Computed values

r2SCAN predicts that LuNi2 Laves phase has a calculated bandgap energy of 0.00 eV.